Simulation summary

At the SG4 level, CsNaPH [P3m1] shows an εs of 11.
At the AM05 level, Co4RuWSi4 [Cmmm] shows an electronic density of states near the Fermi level (within about 0.4 eV) of 0.950 states/eV per atom.
At the TM level, Hf4Si3GeS4 [I-42m] (remark: doubtful: it includes the strain energy of another functional's geometry) shows a ΔHf of -1.3 eV atom⁻¹.
At the DFT-HSE06 level, CaLa2Ru [R-3m] shows a computed energy band gap of 0.0 eV.